formula  case  functional  remark  O 1s core-level shift (CLS) from the mean O binding energy in the pristine film [eV]
underdense amorphous InGaZnO₄ of density 4.75 g/cm³  O atom (of a hydroxyl; neighbours Zn at 2.08 Å (which has 4 O), Zn at 2.13 Å (4 O), In at 2.17 Å (5 O); H at 0.971 Å; 0.97 Å from the defect) at interstitial H (charge -1; as a hydroxyl; nearest metals Zn at 2.5 Å, In at 2.6 Å, Zn at 2.6 Å, In at 3.0 Å and Zn at 3.0 Å)  HSE06 ΔSCF on r2SCAN geometries  a learned potential made the glass; it may ionize in a larger cell; metals trap two of the electrons, and in HSE06 such forms are almost never as stable as charge +1; without the cell's charged background, about 0.2 eV higher per unit of positive charge  1.67